Calculated properties

Compound & Theory & EA − EV [eV] \\
\hline
Cu2O, doped with 10^18.5 cm⁻³ Li, grown at 1100 °C with anion share 1 & VASP (PBEsol) & 0.145 \\